DFT results

- PtTaSe2Te2 (P2/m, monoclinic): vdW-DF2 (remark: doubtful: it includes the strain energy of another functional's geometry) ΔEf -0.16 eV atom⁻¹
- double perovskite NbScBa2O6 (Fm-3m, cubic), +1.6% biaxial strain parallel to (001), zero out-of-plane strain: DFT (PBEsol) strain-induced change in total energy 7.613 meV/atom, average in-plane normal stress (+ tensile, − compressive) 5.653 GPa
- FeSi-type OsSi (P2_13, cubic): r2SCAN meta-GGA lowest zone-center optical phonon frequency (negative if imaginary) 124.9 cm⁻¹
- Sc4AlN5 (Immm), +3% biaxial strain in the (001) plane: WC strain-induced change in total energy 28.53 meV/atom, average in-plane normal stress (+ tensile, − compressive) 13.55 GPa